We ran HSE06 on Pt_{Si} in zinc-blende SiGe (space group F-43m, cubic) (an ordered alloy, charge +1, spin 1/2, about C3v symmetry, nucleus: Pt with 4 Ge at 2.42 to 2.43 Å, part of the defect and with the most spin) (remark: transition-metal guests' couplings missed their lab check; sensitive to the k-mesh; much of the isotropic part may be the PAW potential's error; the orbital term is left out, and may be large) and found that its platinum-195 hyperfine interaction principal value of least magnitude is 266 MHz, its ¹⁹⁵Pt hyperfine A-tensor eigenvalue of intermediate magnitude is -514 MHz, its largest-magnitude principal value of the ¹⁹⁵Pt hyperfine tensor is -514 MHz and its core-polarisation contribution to the ¹⁹⁵Pt Fermi-contact hyperfine constant is -125 MHz.